Simulation summary

- h-BN-like GaN with 8.33% La substitution on the cation sublattice, layers constrained to be planar, zero external stress, random alloy modelled by one Ga44La4N48 SQS: r2SCAN+rVV10 mean Bader charge of Ga 1.67 e, mean Bader charge of La 1.84 e, mean Bader charge of N -1.69 e
- cyclo[CH2CH2CHCHCH]* on Ir(111): rev-vdW-DF2 (remark: this method missed its lab check) formation energy (against CH4(g) and H2(g)) 3.53 eV
- gaseous CH3CHF, name: 1-fluoroethyl radical: ωB97M-V//ωB97X-D3(BJ) change in the cation's energy on relaxing from the neutral's geometry -0.69 eV
- process ReS3(g) + e⁻ → ReS2(g) + S⁺(g) + 2e⁻: ωB97M-V//ωB97X-D3(BJ) (remark: not checked against measurements) thermochemical threshold energy at 0 K 15.15 eV
- solid Ga(hfac)3, molecular solid, P21/c, 4 f.u. per primitive cell, assumed isostructural with the chromium analogue: rev-vdW-DF2 (remark: this method missed its lab check on differences between like compounds; this functional's sublimation energies depend on the pseudopotentials) static sublimation energy (no vibrations) 123.7 kJ/mol, sublimation enthalpy at 298 K 118.1 kJ/mol, energy to separate the crystal into unrelaxed molecules 128.8 kJ/mol, energy change of a free molecule on relaxing from its shape in the crystal -5.1 kJ/mol
- gaseous ScH(vinyl)2⁺, doublet, rearranged, cation of: hydridodivinylscandium: ωB97X-D3(BJ) Hirshfeld charge on the Sc atom 0.88 e, Hirshfeld spin population on the Sc atom 0.43
- amorphous TiO2 with 4.1 OH/nm², reaction O-H* + HfCl4 → O-HfCl3* + HCl at a full inhibitor layer of butanethiol (bound by BuSH + OH* → C4H9S* + H2O; 2.7 per nm²), 1.46 nm² supercell, gas pressure 10 Pa: transition-state theory on optB88-vdW//r2SCAN+rVV10 (remark: not checked against measurements; an unconfirmed saddle; one patch of a glass that a learned potential made; with estimated vibrations) log10 of the net rate per site in s⁻¹, ignoring competing reactions (150 °C) 0.0, log10 of the net rate per site in s⁻¹, ignoring competing reactions (250 °C) 3.0, log10 of the net rate per site in s⁻¹, ignoring competing reactions (350 °C) 4.0
- aqueous conversion of [Fe(NH3)5(H2O)]²⁺ (octahedral, quintet) to [Fe(NH3)5(H2O)]²⁺ (octahedral, singlet): r2SCAN-D4/SMD//B3LYP-D4 with no outer waters (remark: not checked against measurements) standard Gibbs energy change at 25 °C 52.8 kJ/mol
- Al(N(CH3)2)2Cp adsorbed on Al/Ni-terminated NiAl(110): optB88-vdW//rev-vdW-DF2 (remark: the same calculation in rev-vdW-DF2 missed its lab check on binding energies) harmonic free energy of adsorption at 10 Pa (200 °C) -0.91 eV, harmonic free energy of adsorption at 10 Pa (300 °C) -0.57 eV, harmonic free energy of adsorption at 10 Pa (400 °C) -0.23 eV
- 4H-SiC (P63mc), interstitial C next to interstitial H, 4H polytype, charge 0, Cs symmetry, local vibrational mode: the 4th highest of 7, a bend or wag of H across its bond to C: r2SCAN meta-GGA harmonic wavenumber 1170 cm-1, harmonic wavenumber (¹³C in place of ¹²C at the defect's C) 1166 cm-1
- amorphous multicomponent oxide with In, Ga and Zn cations in a mole ratio of 10:1:1, In atom (bonded to 6 O; 2.56 Å from the defect) at interstitial H (charge +1; as a hydroxyl; nearest metals Zn at 2.2 Å, In at 2.6 Å, In at 2.7 Å, In at 2.8 Å and In at 2.9 Å): HSE06 on r2SCAN geometries (remark: such values missed their lab check, which had only other elements; a learned potential made the glass) quadrupole coupling C_Q of ¹¹⁵In 207 MHz
- Ir3ScB4 (P63/m), r²SCAN geometry: HSE06 hybrid DFT mean Fermi velocity 5.26 ×10⁵ m/s